Computed values

Task: estimate the MACE-MPA-0 (machine-learned potential) result for an Al substitutional on In (AlIn) (12-fold site) in trigonal calcium indium germanide Ca3In4Ge2 (P31m) (1 in 12).
Answer: substitution energy 0.0 eV

Task: estimate the PET-OMAD-S (machine-learned potential) result for Ga substituting for Al (next to 5 Al) in BaRhAl6 (P4/mmm) (1 in 24).
Answer: substitution energy -0.5 eV

Q: What does PET-OMat-S (machine-learned potential) give for a Sn substitutional on Nb (SnNb) in orthorhombic cesium silver niobium selenide Cs2AgNbSe4 (Fddd) (1 in 4)?
A: The substitution energy is 2.4 eV.

Task: estimate the GGA-PBEsol result for a Lu substitutional on Sc (LuSc) in tetragonal ScRuGa5 intermetallic (P4/mmm) (1 in 4).
Answer: substitution energy 0.0 eV